- C12H33F12N6NaO12Si2 (P-1): r2SCAN+rVV10 elastic tensor component C45 2.0 GPa, elastic tensor component C46 -3.1 GPa, elastic tensor component C56 -3.7 GPa
- Sc5PtAg4 (P4/mmm): DFT (r2SCAN) ε2 at 3 eV excluding the intraband (Drude) term 7.1, ε2 at 5 eV excluding the intraband (Drude) term 7.5
- Bi3CaS6 (P2_1/m): r2SCAN+rVV10 average net Bader charge per Ca atom 1.54 e, average net Bader charge per Bi atom 1.38 e, average net Bader charge per S atom -0.95 e
- SrTiAs2O8 (C2/m): DFT (r2SCAN) main component Vzz of the EFG tensor at Sr -7.70 ×10²¹ V/m², (Vxx − Vyy)/Vzz at the Sr site 0.49, magnitude of CQ(Sr) 56.8 MHz, highest ν_NQR(Sr) 9.28 MHz, main component Vzz of the EFG tensor at Ti -4.70 ×10²¹ V/m², (Vxx − Vyy)/Vzz at the Ti site 0.14
- strontium arsenide (Sr3As2) (P-3m1): r2SCAN+rVV10 mh* (ab plane) 1.7 m0, hole effective mass along the c axis 0.19 m0
- C12H21ClO3Sn2 (P-1): r2SCAN+rVV10 ΔEf -0.29 eV/atom
- PtAg2Br4 (Cmce): r2SCAN+rVV10 number of electrons in occupied 4d states per Ag atom 9.9, barycentre of the filled part of the Ag 4d band referenced to the valence band edge Ev -2.73 eV, number of electrons in occupied 5d states per Pt atom 8.8, barycentre of the filled part of the Pt 5d band referenced to the valence band edge Ev -2.22 eV, number of electrons in occupied 4p states per Br atom 5.4, barycentre of the filled part of the Br 4p band referenced to the valence band edge Ev -3.40 eV
- SnSc2YN (P4/mmm): DFT (r2SCAN) DOS at EF with SOC 0.68 per eV per atom